Simulation summary

* beta-cristobalite SiO2 in I-42d: DFT-r2SCAN lowest ω_opt(Γ) (< 0 if imaginary) 140.3 1/cm, κ_l,avg (300 K) 11.35 W/m·K, lattice contribution to the thermal conductivity normal to the c axis at 300 K 11.62 W/m·K, c-axis lattice thermal conductivity at 300 K 10.82 W/m·K, isotopically pure lattice thermal conductivity κ_pure at 300 K, averaged over x, y and z 11.37 W/m·K [measured: SiO2 (amorphous, fused quartz): thermal conductivity 1.38 W/(m K) (300 K); SiO2 (phase not stated): thermal conductivity 6.21 W/(m K) (single crystal, in the basal plane, 300 K); SiO2 (quartz, P3121): thermal conductivity 11.1 W/(m K) (single crystal, along c, 311 K, natural mineral)]
* SrLaNb2O6 in I-42m: r2SCAN+rVV10 enthalpy of formation -3.1 eV/atom
* indium aluminum antimonide InAl3Sb4 in I4/mmm, no. 139: SCAN calculated electronic band gap 0.0 eV
* lead tin sulfide Pb3SnS4 in Amm2, no. 38, (001) plane strained biaxially by +1.6%: optB86b-vdW strain energy 5.175 meV per atom, average in-plane stress (σ_xx + σ_yy)/2 (tensile > 0) 2.034 GPa
* zinc-blende BeS, (110) plane strained biaxially by +2%, remaining dimensions unchanged: DFT-HSE06 lowest ω_opt(Γ) (< 0 if imaginary) 535.1 1/cm
* CdMg2O6Te in R3, no. 146: DFT-r2SCAN a 5.274 Å, lattice parameter c 14.27 Å, density 5.573 g/cm^3, average distance from each atom to its closest neighbor 1.983 Å
* CN3Nb2V2 in Pm, no. 6: PET-MAD-S 1.6 (machine-learned potential) lowest ω_opt(Γ) (< 0 if imaginary) 138.4 1/cm
* potassium thorium tin sulfide K2ThSnS4 in P2/m, no. 10: DFT-PBEsol transverse acoustic velocity v_T in polycrystalline form 2.331 km s⁻¹, θ_D^el 256.4 K
* strontium calcium bismuth sulfide Sr2Ca2Bi2S in I4/mmm, no. 139: DFT-HSE06 (remark: without LO-TO splitting) highest phonon wavenumber at q = 0 (without LO–TO splitting) 390 1/cm
* lithium calcium silver bromide LiCa2AgBr6 in R3, no. 146, +3% [1-100] uniaxial strain: DFT (LDA) calculated electronic band gap 2.9 eV
* barium strontium calcium oxide BaSr3CaO5 in Cm, no. 8: DFT-r2SCAN density 4.994 g/cm^3, average distance from each atom to its closest neighbor 2.496 Å, a 12.17 Å, b-axis length 3.638 Å, lattice parameter c 8.980 Å, conventional unit cell angle β 119.5 deg
* Pt2SSe5Ta in P3m1, no. 156, (0001) plane strained biaxially by +1.6%: r2SCAN+D3(BJ) (remark: without LO-TO splitting) highest phonon wavenumber at q = 0 (without LO–TO splitting) 321 1/cm